Calculated properties

crystal, case, theory, remark, Si 2p binding energy shift relative to the average inside the defect-free amorphous SiO2 [eV]
GaN with SiO2 films on its polar faces, Si atom (bonded to 3 O at 1.58 to 1.60 Å and 1 F at 1.68 Å; bonded to the added F; 2.0 Å into the amorphous SiO2 from the interface at the Ga face (0001) of GaN) at an O vacancy with added F (charge 0; spin moment 1 μB; 1.0 Å into the amorphous SiO2 from the interface at the Ga face (0001) of GaN) in a stack, HSE06 ΔSCF, atoms' shifts narrowly missed their lab check; one small model of the interface; the mean of any spin-split line; the frozen core made Si's shifts 12% too large in test molecules, 0.24